Computed values

ωB97X-D3(BJ) run on product complex of the gas-phase ligand exchange Rh(hfac)(CO)2 + Zn(C2H5)2 → Rh(C2H5)(CO)2 + Zn(C2H5)(hfac), singlet; hfac: hexafluoroacetylacetonate finished: separation of the zinc and oxygen atoms between which the reaction forms a bond = 1.97 Å, Zn-O MBO (bond formed on reaction) = 0.92
B3LYP-D4/C-PCM run on first transition state in the aqueous cleavage of the Zn-O bond of Zn(OH)(H2O)2-OIn(OH)2(H2O) (a cluster model of an oxide of In, Ga, Zn or Sn, such as IGZO or ITO) by H2O2 (keeping its O-O bond), 3 further explicit waters, etchant at 1 mol/L, a path on which the metal first binds the new group; at this point: Zn-O forms finished: d(Zn–O) for the bond to the leaving group = 2.067 Å, modulus of the imaginary frequency ωi = 54 cm^-1, Zn···O distance for the bond being formed = 2.560 Å, angle θ between the incipient bond and the bond to the leaving group (LG) = 76 degrees
ωB97X-D3(BJ) run on saddle point for the gas-phase Si(OCH₃)₄ + Zn(C₂H₅)₂ → Si(CH₂CH₃)(OCH₃)₃ + Zn(C₂H₅)(CH₃O) ligand-exchange reaction, on the singlet potential energy surface finished: incipient Zn–O bond distance = 2.21 Å, Mayer bond order of the forming Zn-O bond = 0.19